DFT results

Formula & Case & Functional & Remark & Result \\
\hline
polar orthorhombic (Pca21) HfO$_{2}$ with Ba on 3.12% of the cation sites and Mo on 3.12% of the cation sites & zero stress, one Hf$_{30}$BaMoO$_{64}$ special quasirandom structure (SQS) & DFT (r2SCAN) & not checked against measurements & unit-cell edge length a 5.280 Å; cell length b 5.056 Å; unit-cell edge c 5.089 Å \\
ferroelectric t-PbZr$_{0.5}$Ti$_{0.5}$O$_{3}$(001) (P4mm) between (001)-oriented silver plates with no voltage across them & 16 cation planes thick, ending in (Zr,Ti)O2 below and PbO above, ordered alloy, fcc Ag strained to fit the film, single domain, polarized toward the top interface & RPBE on r2SCAN+rVV10 geometries & not checked against measurements; sensitive to the k-mesh & E$_{⊥}$ in the film (normal to the film plane, negative if opposing P) -2.2 MV/cm \\
Si$_{3}$N$_{4}$ (amorphous, surface NH$_{2}$: 4.3 nm⁻², surface NH: 4.3 nm⁻²) & etch step (*N)SiF3 + HF(g) → *NH + SiF4(g) (HF breaking the last Si-N back bond; once the site has reacted with 2 HF), Si center with bond distances of 1.58, 1.58 and 1.58 Å to F and 1.67 Å to N before reaction, 1.67 Å bond cleaved, 1.16 nm² simulation cell & r2SCAN+rVV10 & its edge-sharing tetrahedra may be unusually reactive; one patch of a glass that a learned potential made; one site of one small amorphous model; the surface is metastable, as it has a lower form & theoretical band gap E$_{g}$ of the thin slab after reaction (surface states included, any gas-phase product removed) 3.68 eV \\
hydrogen interstitial (H_i) in the vicinity of the bixbyite In$_{2}$O$_{3}$(001)–amorphous Al$_{2}$O$_{3}$ interface & distance to interface 1 = 1.2 Å, in a-Al$_{2}$O$_{3}$, CN(O) = 1 at q = +1, CN(In) = 2 at q = -1 & TASK & one site in one model; a metastable level in HSE06; its depth differs with its charge; the same calculation in HSE06 missed its lab check & 0/-1 ionization level above the VBM of bixbyite In$_{2}$O$_{3}$ 1.07 eV \\
a C dangling bond (backed by three C, a C on a Si site of the top layer) with added NH2 near the interface of SiO2 on the polar faces of 4H-SiC (model 4) & 1.1 Å into the 4H-SiC from interface 1, the Si face, (0001), of 4H-SiC against SiO2 & HISS & one site in one model; shallow levels aren't counted; a lower structure may be missing; the defect moves or rebonds away from this site; its depth differs with its charge & most stable defect charge state at the valence-band edge of 4H-SiC 1 e; thermodynamically stable charge state with the Fermi level at the 4H-SiC CBM 0.00 e \\
4H-SiC(0001):H (1 H per top Si) & etch step (*C)3Si• + BCl3(g) → (*C)3SiCl + BCl2(g) (the dangling bond taking Cl from BCl3), 0.98 nm² slab model & HSE06-D3(BJ)//r2SCAN+rVV10 & not checked against measurements; on the hexagonally stacked one of this polytype's two terraces & energy change on adsorption of the intact reactant (negative if bound) -0.41 eV; ΣE(isolated products) − ΣE(isolated reactants) 0.16 eV; energy of the adsorbed products relative to the separated reactants -0.18 eV; desorption energy of the gas-phase product 0.33 eV \\
amorphous In-Ga mixed oxide with a molar In-to-Ga ratio of 1:5 & O atom (bonded to 1 In and 2 Ga; 2.96 Å from the defect) at interstitial H (charge -1; as H on metal; nearest metals Ga at 1.5 Å, Ga at 2.3 Å, Ga at 2.9 Å, Ga at 3.3 Å and In at 3.4 Å) & DFT (r2SCAN) & such values missed their lab check; a learned potential made the glass; usually not the lowest form at this charge & oxygen-17 quadrupolar coupling C_Q 6.17 MHz; quadrupolar asymmetry parameter η$_{Q}$ 0.27 \\
amorphous SiO2 with 4.1 OH per nm² & band of the Si-O stretch of OH bonded to Si (mixed with the bend of OH bonded to Si; the highest in wavenumber of 3 such; one mode per cell) at the reacting site after the step O-SiHCl2* + H2O → O-SiHCl(OH)* + HCl (earlier: SiHCl3 binds at O-H and loses Cl as HCl), 1.5 nm² cell & rev-vdW-DF2 & one small patch, and a learned potential made the glass; the product may have lower forms & ⟨d⟩ of the stretching bonds 1.623 Å \\